Relaxed structures from a DFT study of the gas-phase protolysis TaI5 + CH3CH2OH → Ta(CH3CH2O)I4 + HI

They can include metastable forms and fragments. Learned potentials proposed many of the starting structures.

A free molecule (2 C, 5 H, 4 I, 1 O and 1 Ta atoms, singlet), relaxed in ωB97X-D3(BJ):
13
pbc="F F F"
Ta 0.633 0.387 1.814
C -0.928 0.095 -1.859
H -1.82 0.232 -1.229
H -0.522 1.086 -2.11
H -1.232 -0.407 -2.79
C 0.107 -0.749 -1.139
H -0.299 -1.735 -0.852
H 1.01 -0.906 -1.752
O 0.517 -0.114 0.056
I 3.244 0.256 1.81
I 0.575 0.886 4.446
I -0.439 2.724 1.306
I -0.847 -1.755 2.299

The reactants' complex (2 C, 6 H, 5 I, 1 O and 1 Ta atoms, singlet), relaxed in ωB97X-D3(BJ):
15
pbc="F F F"
Ta 1.918 0.41 0.775
I 4.299 0.163 1.737
I 2.543 -0.006 -1.816
I 0.588 0.869 3.031
I 2.071 3.034 0.324
I 1.288 -2.187 0.96
C -1.825 -0.871 -1.062
H -2.796 -1.34 -0.842
H -1.079 -1.665 -1.212
H -1.934 -0.302 -2
C -1.425 0.029 0.087
H -2.152 0.838 0.261
H -1.297 -0.532 1.021
O -0.14 0.652 -0.167
H -0.06 0.909 -1.096
